First-principles data

| formula | space group | case | functional | remark | result |
|---|---|---|---|---|---|
| TaPdGe | P-6m2, hexagonal | - | PBEsol | - | basal-plane ρλ 12.40 10⁻¹⁶ Ω m²; product of resistivity and electron mean free path along the c direction 10.42 10⁻¹⁶ Ω m²; ν_VRH 0.355; longitudinal wave velocity of the polycrystalline aggregate 4.774 km s⁻¹; polycrystalline shear wave velocity 2.261 km s⁻¹; Debye temperature derived from elastic moduli 304.2 K |
| LuCuGe | P63/mmc, hexagonal | - | BEEF-vdW | - | volume 18.5 Å³/atom |
| BaCu2Al | C2/m, monoclinic | - | r2SCAN | doubtful: the k-mesh, or the interpolation on it, may be too coarse | DOS near E_F (about ±0.4 eV) 0.581 states/eV per atom |
| ordered Ge0.375Si0.625 | P-4m2, tetragonal | +2.4% isotropic strain within the (110) plane | PET-OMat-S (machine-learned potential) | - | energy relative to the unstrained structure 10.48 meV/atom; mean in-plane stress (negative in compression) 3.200 GPa |
| Cs5HBr2F2 | C2/m, monoclinic | - | r2SCAN+D3(BJ)-ATM+SOC | doubtful: it includes the strain energy of another functional's geometry | energy of mixing ΔE_mix (reference states: Cs5HF4 and Cs5HBr4, both in space group C2/m) 39.08 meV/atom |
| Cs3KAu2P2 | Pm, monoclinic | keeping the Cs3KAg2P2 lattice | PBEsol | - | frequency of the lowest Γ-point optical mode (negative values denote imaginary frequencies) 40.89 cm⁻¹ |
| MoNi | Pmma | +4.5% shear strain between [001] and [100] | HSE06 | - | DOS near E_F (about ±0.2 eV) 0.622 states/eV per atom; ⟨v_F⟩ 4.168 10⁵ m/s; energy relative to the unstrained structure 10.46 meV/atom; shearing stress (τ) 5.770 GPa |
| K2CdZrO4 | I-4, tetragonal | keeping the K2CdTiO4 lattice | GW (G₀W₀@HSE06) | - | calculated bandgap energy 4.98 eV |